DFT results

α-molybdenum(II) chloride by optB88-vdW//rev-vdW-DF2 (remark: not checked against measurements) -> enthalpy of formation at 298 K from solid Mo and Cl₂ gas at 1 bar (harmonic approximation) -1.126 eV/atom
amorphous In2O3, In atom (bonded to 6 O; 2.81 Å from the defect) at an O vacancy (charge +2; the missing O was bonded to 4 In; nearest metals In at 1.9 Å, In at 2.3 Å, In at 2.6 Å, In at 2.8 Å and In at 3.0 Å) by r2SCAN (remark: not checked against measurements; a learned potential made the glass; without the cell's charged background, about 0.2 eV higher per unit of positive charge; with the core hole its sign may differ) -> In 1s XPS binding energy shift (initial-state approximation) referenced to the mean of all In sites in the defect-free film 0.26 eV, initial-state indium 1s core-electron binding energy minus that of the same atom without the defect -0.01 eV